Computed values

crystal	symmetry	case	functional	remark	result	experiment
TiC	P-6m2	-	rSCAN	-	DOS within ~0.2 eV of E_F 0.175 states/eV per atom; average band velocity magnitude at E_F 2.554 10⁵ m/s	-
V2CrIr9	P4/mmm	-	r2SCAN	-	transverse elastic wave velocity in the polycrystal 3.461 km/s; θ_D from elastic constants 475.2 K	-
Ga3AlPAs3	Pmm2	+1.5% uniaxial strain along [100]	PBEsol	-	volume per atom 22 Å^3/atom	-
Sr3SnSe	Pm-3m	-	optB88-vdW	-	bulk elastic modulus 34 GPa	-
Ca3NbAu4	P4/mmm	-	PET-MAD-S 1.6 (machine-learned potential)	without LO-TO splitting	highest optical phonon frequency at Γ 201 cm⁻¹	-
HfTaSe3Te	Pm	-	HSE06	doubtful: it includes the strain energy of another functional's geometry	formation energy per atom -1.0 eV atom⁻¹	-
SrSnO3	Imma	+3.6% uniaxial strain along [010], other dimensions held	GW (G₀W₀@PBEsol)	-	calculated band gap 2.9 eV	unstrained SrSnO3 (Pnma): band gap 4.16 eV
Ti3Pd3Si2Ge	P-6	-	LDA	-	DOS within ~0.2 eV of E_F 0.539 states/eV per atom	-
MnPt2Ga	Fm-3m	-	r2SCAN	-	DOS within ~0.2 eV of E_F 0.447 states/eV per atom; average band velocity magnitude at E_F 7.546 10⁵ m/s; spin polarisation of the electronic states near the Fermi level -16.92 %; maximum site-projected spin moment 4.031 μ_B	-
Fe3Co4Si	P4/mmm	-	PET-OMat-S (machine-learned potential)	-	shear modulus (VRH average) 79.97 GPa; Hill Young's modulus E_H 205.2 GPa; second-order elastic constant C11 295.9 GPa; second-order elastic constant C12 35.14 GPa; second-order elastic constant C13 137.3 GPa; second-order elastic constant C33 210.7 GPa	-
Mn2W3Sn	Cmmm	-	PET-OMat-S (machine-learned potential)	-	volume per atom 15 Å^3/atom	-
AuCu3-type PuAl3	-	-	PBEsol+SOC	not the ground state	net magnetization 1.2 μB per atom	-